Computed values

Calculations on 2H-tantalum diselenide(0001) surface in P63/mmc (slab: large) with the study of adsorption in BEEF-vdW (on RPBE's structures) yield a Bayesian error estimate for the OOH adsorption energy (BEEF-vdW) of 0.20 eV.